First-principles data

Crystal & Symmetry & Theory & Calculated band gap Eg [eV] \\
\hline
Mg5TiRh6 & Cmmm & r²SCAN & 0.00 \\